{"formula": "Sc3Cu4Ge4", "sg": "Immm", "case": "(001) surface, ending in Sc over 2 Cu", "xc": "r²SCAN", "work function [eV]": 3.14}
{"formula": "Ba3CoNb2O9", "sg": "P-3m1", "case": "V_O^× center, Wyckoff position 6i (0.17, 0.83, 0.68), O-rich limit", "xc": "r2SCAN+U", "defect formation energy [eV]": 5.97}
{"formula": "moskvinite-(Y) (KNa2YSi6O15)", "case": "Mg_Na center", "xc": "DD-RSH-CAM", "remark": "further charges may be stable", "transition level above valence band (+1/-1) [eV]": 8.83, "transition level below conduction band (+1/-1) [eV]": 0.76}
{"formula": "Ba3YScS6", "sg": "R-3c", "case": "(11-20) surface, terminated by 2 Ba, with 2 S beneath, from the bulk band edges", "xc": "HSE06", "ionization potential [eV]": 4.61}